HSE06-D3(BJ) predicts that the band of the antisymmetric deformation of CH3 bonded to Si (6 modes per cell) at the reacting site before the step O-SiMe3* + SiCl4 → O-SiCl3* + SiMe3Cl (earlier: SiMe3(NMe2) binds at O-H and loses NMe2 as HNMe2) on hydroxylated α-cristobalite SiO₂(101) (single silanols, 4.9 OH/nm²) (A_cell = 1.6 nm²) (remark: such values missed their lab check in r2SCAN+rVV10) has an intensity-weighted mean harmonic frequency of 1457 cm^-1.